First-principles data

According to harmonic transition-state theory on RPBE//rev-vdW-DF2, HCHO* → HCO* + H* on Ru(0001) precovered with 5.9 CH$_{3}$/nm² (slab area 1.02 × 10⁻¹⁴ cm² per cell) (remark: any barrier to entering the layer is left out) has a log10 of the reaction probability per collision from the gas (300 °C, if the layer doesn't block it) of -2.8.

At the harmonic transition-state theory on RPBE//rev-vdW-DF2 level, the reaction Rh(cod)(Cp)* → Rh(Cp)* + cod* on Rh(111) precovered with 10.2 H per nm² (1.57 nm² cell, cod: 1,5-cyclooctadiene) (remark: any barrier to entering the layer is left out; DFT didn't follow the whole path; may be too fast, as any rise to the separated fragments isn't counted) shows a log10 of the reaction probability per collision from the gas (300 °C, if the layer doesn't block it) of -24.5.

According to harmonic transition-state theory on optB88-vdW//rev-vdW-DF2, the reaction MoOCl3* → MoCl3* + O* on Mo(110) precovered with 14.3 Al per nm² (1.12 nm² cell) (remark: the same calculation in rev-vdW-DF2 missed its lab check on clean surfaces' barriers; may be too fast, as any rise to the separated fragments isn't counted; further bonds break past the saddle) has a log10 of the reaction probability per collision from the gas (300 °C) of 0.0.

According to harmonic transition-state theory on RPBE//rev-vdW-DF2, the reaction Ni(CH2CHCH2)(Cp)* → Ni(CH2CCH2)(Cp)* + H* on Ni-terminated δ-Ni2Si(100) (axes b < a < c) precovered with 3.8 Cl per nm² (1.05 nm² cell) (remark: the layer rearranges into a higher form than its reference, and a lower one may exist; may be too fast, as any rise to the separated fragments isn't counted) has a log10 of the reaction probability per collision from the gas (300 °C, if the layer doesn't block it) of -19.2.